HSE06 run on tetragonal BaAu2GaAl (P4/nmm, #129), (100) slab, 4.6 Å thin film finished: near-Fermi-level density of states (DOS, window half-width ≈ 0.2 eV) = 0.516 states/eV per atom
r²SCAN run on monoclinic ScMo5 (C2/m, #12), (100) slab, 4.8 Å thin film finished: near-Fermi-level density of states (DOS, window half-width ≈ 0.2 eV) = 0.964 states/eV per atom
LDA run on tetragonal TiNiCu2 (P4/nmm, #129), (100) slab, 9.2 Å thin film finished: near-Fermi-level density of states (DOS, window half-width ≈ 0.2 eV) = 0.785 states/eV per atom
r²SCAN+SOC run on tetragonal LaZr2Ga2 (I4/mmm, #139) finished: near-Fermi-level density of states (DOS, window half-width ≈ 0.2 eV) = 1.188 states/eV per atom
LDA run on Sc2CoSi2 (C2/m), (010) surface, 7.8 Å film finished: near-Fermi-level density of states (DOS, window half-width ≈ 0.2 eV) = 0.951 states/eV per atom
HSE06+D3(BJ) run on monoclinic Hf3S4Te2 (C2/m, #12), two-dimensional crystal, number of layers: 2 finished: near-Fermi-level density of states (DOS, window half-width ≈ 0.2 eV) = 0.057 states/eV per atom
r²SCAN run on monoclinic Ba3Ga4Si2 (C2/m, #12), (110) slab, 12.1 Å thin film finished: near-Fermi-level density of states (DOS, window half-width ≈ 0.2 eV) = 0.478 states/eV per atom
HSE06 run on AuCd-type NbPt, (100) slab, 4.6 Å thin film finished: near-Fermi-level density of states (DOS, window half-width ≈ 0.2 eV) = 0.979 states/eV per atom
PBEsol+SOC run on tetragonal RhNi4 (I4/m, #87) finished: near-Fermi-level density of states (DOS, window half-width ≈ 0.2 eV) = 1.444 states/eV per atom, highest spin moment of any atom = 0.724 Bohr magnetons, largest orbital moment magnitude on any atom = 0.047 Bohr magnetons
r²SCAN+SOC run on tetragonal SrIr2Ge2 (I4/mmm, #139), (100) slab, 6.3 Å thin film (remark: doubtful) finished: near-Fermi-level density of states (DOS, window half-width ≈ 0.2 eV) = 0.481 states/eV per atom
MS-PBEl run on tetragonal BaCa2Au2 (I4/mmm, #139) finished: near-Fermi-level density of states (DOS, window half-width ≈ 0.2 eV) = 0.596 states/eV per atom
LDA run on monoclinic Ba3In2Ge4 (C2/m, #12) finished: near-Fermi-level density of states (DOS, window half-width ≈ 0.2 eV) = 0.151 states/eV per atom
WC run on Y3Pt2AgIn3 (P-62m), (10-10) surface, 20.0 Å film (remark: doubtful) finished: near-Fermi-level density of states (DOS, window half-width ≈ 0.2 eV) = 0.593 states/eV per atom
vdW-DF-cx run on tetragonal Ti4Fe (I4/m, #87), (100) slab, 7.1 Å thin film finished: near-Fermi-level density of states (DOS, window half-width ≈ 0.2 eV) = 1.443 states/eV per atom
LDA run on tetragonal CaRuSn (P4/nmm, #129), (100) slab, 11.3 Å thin film finished: near-Fermi-level density of states (DOS, window half-width ≈ 0.2 eV) = 0.657 states/eV per atom
LDA run on cubic UAs (Pm-3m, #221) finished: near-Fermi-level density of states (DOS, window half-width ≈ 0.2 eV) = 2.976 states/eV per atom, average vF = 1.361 10⁵ m/s, spin polarization near the Fermi level = 75.71 %, highest spin moment of any atom = 2.164 Bohr magnetons [expt.: UAs (phase not stated): ordered moment 2.2 μB (for U, 4.2 K, +--+ antiferromagnetic structure, neutron diffraction)]